Within TPSSh, NaPtO6I (space group P312, no. 149) is found to have a computed lowest direct bandgap of 3.274 eV.